Computed values

* Be4SrO5 [C2/c]: r2SCANh theoretical band gap 5.79 eV
* CaLuCuSe3 [Cmcm]: hybrid DFT (HSE06) theoretical band gap 1.93 eV
* Ag2Rb3F11 [I4/mmm]: DFT (r2SCAN) theoretical band gap 0.82 eV
* LuNi4Si [Cmmm]: DFT (r2SCAN) theoretical band gap 0.00 eV
* SrKAs [P-62m]: hybrid DFT (HSE06) theoretical band gap 0.97 eV
* Au2Ba [Fm-3m]: hybrid DFT (HSE06) theoretical band gap 0.00 eV
* hexagonal Ag2O [P-3m1]: hybrid DFT (HSE06) theoretical band gap 0.00 eV [experimental value: Ag2O (Pn-3m): band gap 1.46 eV]
* AgBiPo2 [Pnma]: hybrid DFT (HSE06) theoretical band gap 0.13 eV